Simulation summary

r²SCAN gives a substitutional Re impurity at the Ru site (Re_Ru) in Ca2LaRuO6 in R-3 (sublattice concentration 1/4) (remark: doubtful) a total spin magnetic moment of the cell of 7 μ_B and a largest local spin magnetic moment μ$_{spin}$ of 1.956 μ_B.
GGA-PBEsol gives a W atom occupying a Ti lattice site (site 2 of 2) in Ti$_3$CrN$_4$ (titanium chromium nitride) in Pmmm (sublattice concentration 1/12) (remark: doubtful) a total spin magnetic moment of the cell of 8.434 μ_B.